Calculated properties

Q: What does r2SCAN+rVV10 give for Sr$_{2}$Rh$_{2}$GeSi [P4mm]?
A: The exfoliation energy is 54.4 meV/Å², the exfoliation energy is 152 meV/atom, the layer states at Fermi level is 0.85 per eV per atom, the layer step in vacuum level is 0.06 eV and the layer thickness between outermost nuclei is 5.24 Å.